Calculated properties

Ge₃OZr₅ in P6₃/mcm, no. 193 by DFT-r2SCAN → interband ε2 (3 eV) 16, interband ε2 (5 eV) 13